Calculations on a neutral Sb atom on P's site in clean InP(111)A-2×2 (1.80 nm² cell) with r2SCAN+rVV10 (remark: this method missed its lab check) yield a sixth-to-second-layer segregation energy for the fourfold site, negative if favorable of -0.32 eV, an E_seg, 6th → 2nd atomic layer (3-fold site), negative if favorable of -0.62 eV and an energy of the atom in the fourth layer relative to the sixth layer of -0.13 eV.